DFT results

formula, case, functional, remark, result
interstitial S atom just below the stepped (211) surface of iridium, "1.4 S/nm², most stable site at depth ≤ 2.15 Å", rev-vdW-DF2, a host atom moved far off its site, height of S relative to the top atomic plane of the clean surface -1.42 angstrom; distance between S and the closest Ir atom 2.19 angstrom; Bader charge on S -0.09 e
atomic sulfur on Rh(100), "1.7 S atoms per nm², energetically preferred site", rev-vdW-DF2, -, height of S relative to the top atomic plane of the clean surface 1.37 angstrom; distance between S and the closest Rh atom 2.34 angstrom; Bader charge on S -0.29 e
subsurface interstitial S under the Si-terminated hexagonal MoSi2(10-11) surface, "1.4 S/nm², most stable site at depth ≤ 2.15 Å", rev-vdW-DF2, "a host atom moved far off its site; metastable, as a structure with a displaced host atom lies over 1 eV lower", height of S relative to the top atomic plane of the clean surface -2.52 angstrom; distance between S and the closest Mo atom 2.25 angstrom; distance between S and the closest Si atom 2.27 angstrom; Bader charge on S -1.27 e
atomic sulfur adsorbed on the Al–Rh-terminated (110) surface of RhAl, "1.3 S atoms per nm², energetically preferred site", rev-vdW-DF2, -, height of S relative to the top atomic plane of the clean surface 1.65 angstrom; distance between S and the closest Al atom 2.25 angstrom; distance between S and the closest Rh atom 2.42 angstrom; Bader charge on S -0.83 e